Computed values

TiSi in Pnma, dissolved Ge, rich limits set by the pure elements or spontaneous vacancies, ignoring other compounds | optB86b-vdW on r2SCAN geometries (remark: the same calculation in r2SCAN missed its lab check) | equilibrium activation energy Q for diffusion via Si vacancies in the Ti-rich limit, measured from its lowest-energy site: 4.00 eV | equilibrium activation energy for diffusion by the Si vacancy mechanism, relative to its most stable site (Si-rich limit): 5.54 eV
RhSi in Pnma, dissolved Pt, rich limits set by the pure elements or spontaneous vacancies, ignoring other compounds | optB86b-vdW on r2SCAN geometries (remark: the same calculation in r2SCAN missed its lab check; this route is in doubt) | equilibrium activation energy Q for diffusion via Si vacancies in the Rh-rich limit, measured from its lowest-energy site: 2.85 eV | equilibrium activation energy for diffusion by the Si vacancy mechanism, relative to its most stable site (Si-rich limit): 7.56 eV
tetragonal moly disilicide in I4/mmm, Bi solute, chemical potentials bounded by the elemental phases or spontaneous vacancy formation, competing compounds not considered | r²SCAN (remark: this method missed its lab check; may not be converged with the cell's size; this route is in doubt) | equilibrium activation energy Q for diffusion via Si vacancies in the Mo-rich limit, measured from its lowest-energy site: 1.53 eV | equilibrium activation energy for diffusion by the Si vacancy mechanism, relative to its most stable site (Si-rich limit): 2.24 eV
orthorhombic zirconium disilicide in Cmcm, Pt solute, chemical potentials bounded by the elemental phases or spontaneous vacancy formation, competing compounds not considered | PBEsol on r2SCAN geometries (remark: the same calculation in r2SCAN missed its lab check) | equilibrium activation energy Q for diffusion via Si vacancies in the Zr-rich limit, measured from its lowest-energy site: 2.12 eV | equilibrium activation energy for diffusion by the Si vacancy mechanism, relative to its most stable site (Si-rich limit): 3.26 eV